Ti₂Pd₉Ge (space group P4/mmm), Au replacing Pd (Au_Pd) (site 3 of 4), 1 out of 36 by r²SCAN → substitution energy 0.38 eV
Ba2Au5Ag5 (space group Pmmm), Ca substituting for Ba (next to 12 Ag and 6 Au), 1 in 4 by r²SCAN+SOC (remark: doubtful: it includes the strain energy of another functional's geometry) → substitution energy 0.06 eV
SiN2 (space group Pa-3), B substituting for N, 1 in 16 by AM05 (remark: doubtful: it includes the strain energy of another functional's geometry) → substitution energy 4.13 eV
Y2Sc4Sn3O2 (space group I4/mmm), Ge substituting for Sn (8-fold site), 1 in 9 by MACE-MPA-0 (machine-learned potential) → substitution energy -0.52 eV